Calculated properties

Crystal	System	Functional	Remark	Result
interstitial H near the interface of amorphous Al2O3 on amorphous InGaZn4O7	3.9 Å into the amorphous InGaZn4O7 from interface 2, bonded to 1 O at charge +1, bonded to 1 In + 1 Zn at charge -1	r²SCAN	one site in one model; one charge is only metastable; the glass itself may hold the carrier; includes a wider rearrangement of the stack; its depth differs with its charge; the same calculation in HSE06 missed its lab check	(+1/-1) charge transition level above the VBM of amorphous InGaZn4O7 2.06 eV
near-interface O vacancy with added NH, for a-HfO2 on a-InGaZn4O7	0.6 Å into the amorphous InGaZn4O7 from interface 1	r²SCAN	one site in one model; a metastable level in HSE06; the glass itself may hold the carrier; the passivant doesn't stay bonded at the defect; the same calculation in HSE06 missed its lab check	(+3/+2) charge transition level above the VBM of amorphous InGaZn4O7 1.09 eV; (+2/+1) charge transition level above the VBM of amorphous InGaZn4O7 0.27 eV